Crystal	Symmetry	System	Method	Density of states within about 0.4 eV of the Fermi energy [states/eV per atom]
trigonal Pt2Ni2Cu2Al9 intermetallic	P-3m1, #164	neutral nickel vacancy defect (Vac_Ni), 45-atom cell	vdW-DF3-opt1	0.234
orthorhombic Hf3AlN (hafnium aluminum nitride)	Cmcm, #63	-	HISS	0.368